Calculated properties

harmonic transition-state theory on RPBE//rev-vdW-DF2 predicts that SiClF2* dissociation into SiClF* and F* on the Si-terminated C49-TiSi2(021) surface (a < c < b) has a log10 kf(200 °C) in s⁻¹ of 4.5, a log10 kf(300 °C) in s⁻¹ of 5.9, a log10 kf(400 °C) in s⁻¹ of 6.9 and a 300 °C reverse rate constant per site at unit coverages, log10(k/s⁻¹) of 6.9. harmonic transition-state theory on optB88-vdW//rev-vdW-DF2 gives the reaction SiF2(CH3)2* → SiF(CH3)2* + F* on W(110) (remark: the same calculation in rev-vdW-DF2 missed its lab check on barriers; DFT didn't follow the whole path) a log10 kf(200 °C) in s⁻¹ of 8.1, a log10 kf(300 °C) in s⁻¹ of 8.8, a log10 kf(400 °C) in s⁻¹ of 9.3, a 300 °C reverse rate constant per site at unit coverages, log10(k/s⁻¹) of 6.3 and a log10 γ at 300 °C, γ = reaction probability per gas-surface collision of -2.9. harmonic transition-state theory on optB88-vdW//rev-vdW-DF2 predicts that the reaction TiHCl3* + H* → TiCl3* + H2* on Al-terminated γ-TiAl(110) (remark: the same calculation in rev-vdW-DF2 missed its lab check on barriers; the saddle is only one stage's, and another may be higher; DFT didn't follow the whole path) has a log10 of the forward rate constant in s⁻¹ at 200 °C, per site at unit coverages of -1.9, a log10 of the forward rate constant in s⁻¹ at 300 °C, per site at unit coverages of 0.8, a log10 of the forward rate constant in s⁻¹ at 400 °C, per site at unit coverages of 2.7 and a 300 °C reverse rate constant per site at unit coverages, log10(k/s⁻¹) of 6.0. harmonic transition-state theory on rev-vdW-DF2 gives the dissociation of adsorbed SiF3N(CH3)2 into adsorbed N(CH3)2 and SiF3 on the Si-terminated NbSi2(10-12) surface (remark: this method missed its lab check on barriers; DFT didn't follow the whole path) a log10 kf(200 °C) in s⁻¹ of 5.7, a log10 kf(300 °C) in s⁻¹ of 6.7, a log10 kf(400 °C) in s⁻¹ of 7.4, a 300 °C reverse rate constant per site at unit coverages, log10(k/s⁻¹) of 0.7 and a log10 γ at 300 °C, γ = reaction probability per gas-surface collision of -6.1. harmonic transition-state theory on RPBE//rev-vdW-DF2 predicts that CH3CHCH* → CH3CCH* + H* on the Sc/Si-terminated ScSi(010) surface (lattice constants c < a < b) (remark: the program warned about an electronic state) has a log10 kf(200 °C) in s⁻¹ of 1.3, a log10 kf(300 °C) in s⁻¹ of 3.5, a log10 kf(400 °C) in s⁻¹ of 5.0 and a 300 °C reverse rate constant per site at unit coverages, log10(k/s⁻¹) of 8.3. harmonic transition-state theory on rev-vdW-DF2 gives the reaction CH2C(CH)CH2* → CH2CCH2* + CH* on Si-terminated tetragonal WSi2(112) (remark: this method missed its lab check on barriers; the barrier may be too low, as DFT didn't follow the whole path) a log10 kf(200 °C) in s⁻¹ of -1.4, a log10 kf(300 °C) in s⁻¹ of 1.2 and a log10 kf(400 °C) in s⁻¹ of 2.9. harmonic transition-state theory on rev-vdW-DF2 gives the dissociation of adsorbed Al(N(CH3)2)I2 into adsorbed Al(N(CH3)2)I and I on Al/Sc-terminated Al3Sc(111) (remark: this method missed its lab check on barriers) a log10 kf(200 °C) in s⁻¹ of 11.2, a log10 kf(300 °C) in s⁻¹ of 11.4, a log10 kf(400 °C) in s⁻¹ of 11.5, a 300 °C reverse rate constant per site at unit coverages, log10(k/s⁻¹) of 10.5 and a log10 γ at 300 °C, γ = reaction probability per gas-surface collision of 0.0. harmonic transition-state theory on rev-vdW-DF2 gives *CH3CH + *O → *CH3C + *OH on Rh(111) (remark: this method missed its lab check on barriers; only an estimate, as no saddle converged) a log10 of the forward rate constant in s⁻¹ at 200 °C, per site at unit coverages of 6.0, a log10 of the forward rate constant in s⁻¹ at 300 °C, per site at unit coverages of 7.3, a log10 of the forward rate constant in s⁻¹ at 400 °C, per site at unit coverages of 8.2 and a 300 °C reverse rate constant per site at unit coverages, log10(k/s⁻¹) of 2.8. harmonic transition-state theory on RPBE//rev-vdW-DF2 predicts that the reaction cyclo[C(CH2CH3)CH2CH2CHCH]* → EtCpH* + H* on Al/Ni-terminated NiAl(110) (EtCpH: 1-ethylcyclopentadiene) has a log10 kf(200 °C) in s⁻¹ of 9.2, a log10 kf(300 °C) in s⁻¹ of 10.0, a log10 kf(400 °C) in s⁻¹ of 10.6 and a 300 °C reverse rate constant per site at unit coverages, log10(k/s⁻¹) of 10.3. harmonic transition-state theory on optB88-vdW//rev-vdW-DF2 gives CH2CH2OH(a) → CH2CHOH(a) + H(a) on the Co(0001) facet (remark: the same calculation in rev-vdW-DF2 missed its lab check on barriers) a log10 kf(200 °C) in s⁻¹ of 9.0, a log10 kf(300 °C) in s⁻¹ of 9.6, a log10 kf(400 °C) in s⁻¹ of 10.1 and a 300 °C reverse rate constant per site at unit coverages, log10(k/s⁻¹) of 6.3. harmonic transition-state theory on r2SCAN+rVV10//rev-vdW-DF2 gives RuOF* → RuO* + F* on Ru(0001) precovered with 23.6 B/nm² (periodic surface cell of 1.02 square nanometres) (remark: the same calculation in rev-vdW-DF2 missed its lab check on clean surfaces' barriers; a pose with a barely broken bond is lower; an adsorbed state may be short-lived; the layer has a lower arrangement that the search missed; the surface itself rearranges; the search may have missed a lower arrangement of the layer; only an estimate, as no saddle converged) a log10 kf(200 °C) in s⁻¹ of 11.4, a log10 kf(300 °C) in s⁻¹ of 11.6 and a log10 kf(400 °C) in s⁻¹ of 11.8. harmonic transition-state theory on optB88-vdW//rev-vdW-DF2 gives cleavage of hydrogen from surface-bound SiH4, with SiH3 and H both staying adsorbed, on TaSi2(10-12) terminated by silicon (remark: the same calculation in rev-vdW-DF2 missed its lab check on barriers) a log10 kf(200 °C) in s⁻¹ of 12.8, a log10 kf(300 °C) in s⁻¹ of 12.9, a log10 kf(400 °C) in s⁻¹ of 13.0, a 300 °C reverse rate constant per site at unit coverages, log10(k/s⁻¹) of 8.3 and a log10 γ at 300 °C, γ = reaction probability per gas-surface collision of 0.0. harmonic transition-state theory on r2SCAN+rVV10//rev-vdW-DF2 gives the reaction Mo(N(CH3)2)3(NH2)* → Mo(N(CH3)2)2(NH2)* + N(CH3)2* on Mo/N-terminated β-Mo2N(001) (remark: the same calculation in rev-vdW-DF2 missed its lab check on barriers; the barrier may be too low, as DFT didn't follow the whole path) a log10 kf(200 °C) in s⁻¹ of 6.3, a log10 kf(300 °C) in s⁻¹ of 7.2, a log10 kf(400 °C) in s⁻¹ of 7.9 and a 300 °C reverse rate constant per site at unit coverages, log10(k/s⁻¹) of 4.8. harmonic transition-state theory on rev-vdW-DF2 predicts that NH2NH(a) → NH2N(a) + H(a) on the Ir(211) facet (remark: this method missed its lab check on barriers) has a log10 kf(200 °C) in s⁻¹ of 3.4, a log10 kf(300 °C) in s⁻¹ of 5.2, a log10 kf(400 °C) in s⁻¹ of 6.5 and a 300 °C reverse rate constant per site at unit coverages, log10(k/s⁻¹) of -0.6. harmonic transition-state theory on r2SCAN+rVV10//rev-vdW-DF2 predicts that the detachment of the N,N'-dimethylacetamidinate ligand from Al(Me-amd)Cl* to form AlCl* + Me-amd* on RhAl(110) with a mixed Al–Rh top layer (Me-amd: N,N'-dimethylacetamidinate) (remark: the same calculation in rev-vdW-DF2 missed its lab check on barriers) has a log10 kf(200 °C) in s⁻¹ of 8.5, a log10 kf(300 °C) in s⁻¹ of 9.0, a log10 kf(400 °C) in s⁻¹ of 9.4 and a 300 °C reverse rate constant per site at unit coverages, log10(k/s⁻¹) of 10.9. harmonic transition-state theory on RPBE//rev-vdW-DF2 predicts that COH* dissociation to CO* + H* on the NiSi(111) surface exposing both Ni and Si has a log10 kf(200 °C) in s⁻¹ of 6.5, a log10 kf(300 °C) in s⁻¹ of 7.5, a log10 kf(400 °C) in s⁻¹ of 8.2 and a 300 °C reverse rate constant per site at unit coverages, log10(k/s⁻¹) of -3.2.